low-density SiO2 glass, reaction Si-O + HF → Si-F + H-O of one molecule with one Si-O bond, activated complex for one scissile bond (1.62 Å, chosen for a low TS), attacked Si center bound to 4 O, leaving-group O to 2 Si at 129° to the scissile bond by r²SCAN+rVV10 (remark: the glass is a bond-switching model; the attacked bond doesn't fully break) => Bader charge of the attacked Si 3.27 e, Bader charge of the leaving O -1.57 e, Bader charge of the molecule's F -0.79 e, Bader charge of the transferred H 0.69 e
SiMe3(NMe2) adsorbed on a free monolayer of WS2, associative (non-dissociative) adsorption at 0.72 nm⁻² by rev-vdW-DF2//r²SCAN+rVV10 (remark: not checked against measurements) => adsorption energy (negative if bound) -0.53 eV
an extra Ta atom in amorphous Cu50Ta50, relaxed from the largest voids, mean over sites by r2SCAN (remark: a learned potential made the glass) => Bader charge of Ta (at rest) 0.49 e, Bader volume of Ta (at rest) 16.4 Å³, magnetic moment of Ta (at rest) 0.0 μB, distance from Ta to its nearest atom (at rest) 2.55 Å
a shorted capacitor of tetragonal (P4mm) PbTiO3 (001) between V(001) electrodes, 17 cation planes thick, ending in PbO, bcc V strained to fit the film, abrupt single-domain model by HSE06 band edges on the r²SCAN+rVV10 line-up (remark: this method missed its lab check; the electrode is strained by up to 7.9%; carriers spilled into the film in r2SCAN+rVV10, so barriers and fields reflect a pinned band edge, not the interface) => electron barrier (interface that the polarization points away from) 0.46 eV, electron barrier (interface that the polarization points toward) 0.56 eV, hole barrier (interface that the polarization points away from) 2.50 eV, hole barrier (interface that the polarization points toward) 2.40 eV